| Crystal | Symmetry | Method | Remark | ΔHf [eV per atom] | lab value |
|---|---|---|---|---|---|
| ordered GeS0.4Se0.6 | No. 139 | DFT-LDA | doubtful: it includes the strain energy of another functional's geometry | -0.32 | - |
| CaNiSi2 | Cmmm | PET-OMat-S (machine-learned potential) | - | -0.55 | - |
| MoCr4Al | F-43m | DFT (PBEsol) | - | -0.06 | - |
| Hg2Cd5S7 | No. 119 | optB88-vdW | doubtful: it includes the strain energy of another functional's geometry | -0.57 | - |
| GaAl4BAs6 | P3m1 | hybrid DFT (HSE06) | - | -0.41 | - |
| V2TeSe6 | No. 162 | DFT-LDA | doubtful: it includes the strain energy of another functional's geometry | -0.35 | - |
| Ru3Ni2Co2 | No. 166 | MACE-MPA-0 (machine-learned potential) | - | 0.15 | - |
| CuTlTe2 | No. 115 | DFT (r2SCAN) | - | -0.18 | CuTlTe2 (phase not stated): formation enthalpy = -72.6 kJ/mol, or -0.188 eV/atom (298 K, EMF) |
| HfTi2PdNi3P4 | No. 6 | MS-B86bl | - | -0.94 | - |
| Hf2TiCrN4 | No. 74 | DFT (r2SCAN) | - | -1.64 | - |
| NiCu5 | No. 10 | SevenNet-l3i5 (machine-learned potential) | - | 0.01 | - |
| Mn2CoInN | No. 123 | SevenNet-l3i5 (machine-learned potential) | - | -0.19 | - |